DFT results

We ran r2SCAN+rVV10 with HSE06 band edges on a tin atom occupying a bismuth lattice site in beta-potassium bismuth sulfide and found that its unpaired electron number in the q = +1 state is 0.00, its unpaired electron number in the q = 0 state is 1 and its unpaired electron number in the q = -1 state is 0.00.

We ran r2SCAN with HSE06 band edges on a silver vacancy in silver cobalt oxide (P6_3/mmc) (site at 0 0 0, multiplicity 2, Wyckoff letter a) (remark: further charges may be stable) and found that its unpaired electron number in the q = 0 state is 1 and its unpaired electron number in the q = -1 state is 0.00.

When a barium vacancy in Ba3BO3P (P6_3/mmc) (crystallographic site 4f, x/a = 1/3, y/b = 2/3, z/c = 0.6) is calculated with r2SCAN with HSE06 band edges (remark: further charges may be stable), the unpaired electron number in the q = -1 state is 1 and the unpaired electron number in the q = -2 state is 0.00.

When a platinum interstitial in beta-silicon nitride is calculated with r2SCAN with HSE06 band edges (remark: further charges may be stable), the unpaired electron number in the q = +2 state is 0.00, the unpaired electron number in the q = +1 state is 1, the unpaired electron number in the q = 0 state is 0.00 and the unpaired electron number in the q = -2 state is 0.00.